{"formula": "ordered Mg0.375Cd0.25Zn0.375Se", "sg": "Cmm2, No. 35", "xc": "mBJ", "calculated max. energy gap near E_F [eV]": 2.885, "calculated occupied-unoccupied gap [eV]": 2.885}
{"formula": "delafossite PdCoO2", "case": "Cu substituting for Co, 1/7 substitution", "xc": "PBE", "substitution energy [eV]": 1.70}
{"formula": "gallium aluminum phosphide GaAl2P3", "sg": "Imm2, No. 44", "case": "(010) slab, 17.4 Å thin film", "xc": "HSE06@PBE", "calculated bandgap [eV]": 1.84}
{"formula": "Si3H", "case": "Al substituting for Si (site 2 of 3) in a sheet, 1/24 substitution", "xc": "PBE", "remark": "doubtful: it includes the strain energy of another functional's geometry", "substitution energy [eV]": 0.99}
{"formula": "WSiC2", "sg": "P63mc", "case": "(11-20) surface, 7.7 Å film", "xc": "PBEsol", "electronic density of states near the Fermi level (within about 0.2 eV) [states/eV per atom]": 0.299}
{"formula": "bismuth vanadium carbide BiVC2", "sg": "P3m1, No. 156", "xc": "PBE+D3(BJ)", "electronic density of states near the Fermi level (within about 0.4 eV) [states/eV per atom]": 0.478}
{"formula": "intermetallic MnFe6", "sg": "C2/m, No. 12", "xc": "MACE-MPA-0 (machine-learned potential)", "bulk modulus [GPa]": 71}
{"formula": "dhcp aluminum", "case": "B at a substitutional site (site 2 of 2), 1/36 substitution", "xc": "PBE", "electronic density of states near the Fermi level (within about 0.4 eV) [states/eV per atom]": 0.400}